Calculated properties

Formula; System; Functional; Remark; Result
freestanding (011)-oriented Hf0.5Zr0.5O2 thin film 8 cation layers thick, cut from the ferroelectric orthorhombic Pca2_1 phase; polar axis c, Hf and Zr in alternate planes, at -1.5% biaxial strain, bare, faces named by its polarization as cut; r2SCAN+rVV10; "not checked against measurements; the film left that phase as it relaxed, and what it became depends on the search"; "surface excess energy per unit area, averaged over both sides and referenced to the equally strained crystal 1.639 J/m2; relative energy (unstrained monoclinic P21/c bulk taken as zero) 522.4 meV per cation; vacuum level difference between the polar faces (positive minus negative) 0.00 eV"
free-standing ZrO2 slab (parent phase: tetragonal P42/nmc, orientation: (001), cation layers: 2); indexing cell 3.6 Å × 3.6 Å × 5.2 Å, H2O uptake of 2 per 26 Å² per side; one-shot HSE06 on r2SCAN+rVV10 orbitals and geometries; "not checked against measurements; the film left that phase as it relaxed, and what it became depends on the search"; "slab energy in excess of the bulk crystal and free H2O at 0 K, divided by the total area of both surfaces -0.064 J/m2; relative energy (references: bulk monoclinic P21/c and free H2O, 0 K) 45.2 meV per cation"
a free-standing (100) film of 2 cation layers cut from α-PbO2-type (Pbcn) TiO2; indexed on a 4.5 × 5.5 × 4.9 Å cell, bare; PBEsol on r2SCAN+rVV10 geometries; "not checked against measurements; the film left that phase as it relaxed, and what it became depends on the search"; "surface excess energy per unit area relative to the parent crystal, averaged over both sides 1.198 J/m2; vacuum-level difference ΔE_vac between the two sides (absolute value) 0.00 eV"
isolated AlN(0001) slab of 2 cation planes built from the P6_3mc wurtzite phase; bare, faces named by its polarization as cut; PBEsol on r2SCAN+rVV10 geometries; "not checked against measurements; the film left that phase as it relaxed, and what it became depends on the search"; "surface excess energy per unit area relative to the parent crystal, averaged over both sides 1.417 J/m2; total energy with respect to the bulk wurtzite structure (space group P63mc) 736.9 meV per cation; vacuum level difference between the polar faces (positive minus negative) 0.00 eV"
freestanding nanosheet of polar Pmn2_1-phase HfO2 with (101) faces and 6 cation layers; hkl for a 3.4 × 5.1 × 3.8 Å cell, 1 × (F⁻ added on the + face, O → F on the − face) per 26 Å² cell; r2SCAN on r2SCAN+rVV10 geometries; "not checked against measurements; includes the effect of the field from its faces' net charge; it may have no barrier to the lower form; only metastable"; "slab excess energy over the bulk crystal and isolated HF and H2O at 0 K, divided by the combined area of both faces 1.220 J/m2; ΔE vs. bulk m-phase (P21/c) and free HF and H2O at 0 K 456.7 meV per cation"
isolated ZnO(0001) slab of 5 cation planes built from the P6_3mc wurtzite phase; bare, faces named by its polarization as cut; PBEsol on r2SCAN+rVV10 geometries; "not checked against measurements; the film left that phase as it relaxed, and what it became depends on the search"; "surface excess energy per unit area relative to the parent crystal, averaged over both sides 1.355 J/m2; total energy with respect to the bulk wurtzite structure (space group P63mc) 305.7 meV per cation; vacuum level difference between the polar faces (positive minus negative) -0.02 eV"